First-principles data

| crystal | space group | functional | remark | result |
|---|---|---|---|---|
| NaMn$_2$Ge$_2$ | I4/mmm, No. 139 | r²SCAN | - | largest atomic magnetic moment 3.75 Bohr magnetons; saturation magnetic polarisation J$_s$ 0.00 T; abs((N_↑ − N_↓)/(N_↑ + N_↓)) at E$_F$ 0.00 %; magnetic energy difference ΔE = E$_{other}$ − E$_{FM}$ (lowest-energy other order) -165.3 meV per magnetic atom |
| TiMn$_4$Co$_8$Si$_3$ | Pm$\bar{3}$m, No. 221 | r²SCAN | - | largest atomic magnetic moment 3.21 Bohr magnetons; saturation magnetic polarisation J$_s$ 1.29 T; abs((N_↑ − N_↓)/(N_↑ + N_↓)) at E$_F$ 100 %; magnetic energy difference ΔE = E$_{other}$ − E$_{FM}$ (lowest-energy other order) 97 meV per magnetic atom |
| W3Mn2B4 | Imm2 | r²SCAN | the magnetic order is undecided | largest atomic magnetic moment 2.90 Bohr magnetons; saturation magnetic polarisation J$_s$ 0.68 T; abs((N_↑ − N_↓)/(N_↑ + N_↓)) at E$_F$ 2 %; magnetic energy difference ΔE = E$_{other}$ − E$_{FM}$ (lowest-energy other order) 3 meV per magnetic atom |
| Sr$_2$In$_3$N$_2$ | Pmmn, No. 59 | r²SCAN | - | largest atomic magnetic moment 0.27 Bohr magnetons; saturation magnetic polarisation J$_s$ 0.00 T; abs((N_↑ − N_↓)/(N_↑ + N_↓)) at E$_F$ 0.00 % |